DFT-HSE06 gives Al11O15N (space group P1, #1) a net moment of 0.0 μB/atom.
Boltzmann equation in r²SCAN, with Ba's mass set to 87.6 predicts that Ba3Ga4O9 (barium gallium oxide) (space group P-1, #2) (temperature: 300, mass of: Ba, mass: 87.6) has a share of the lattice thermal conductivity that is tunnelling between modes at 300 K by the Boltzmann equation in r2SCAN, with one element's mass changed of 25.78 %, a share of the heat-carrying phonons' scattering that is by four-phonon collisions at 300 K by the Boltzmann equation in r2SCAN, with one element's mass changed of 23.2 %, a free path beyond which half of the heat is carried at 300 K by the Boltzmann equation in r2SCAN, with one element's mass changed of 20.2 nm, a lattice thermal conductivity along a at 300 K by the Boltzmann equation in r2SCAN, with one element's mass changed of 1.61 W/(m K), a lattice thermal conductivity along b at 300 K by the Boltzmann equation in r2SCAN, with one element's mass changed of 1.69 W/(m K) and a lattice thermal conductivity along c at 300 K by the Boltzmann equation in r2SCAN, with one element's mass changed of 1.75 W/(m K).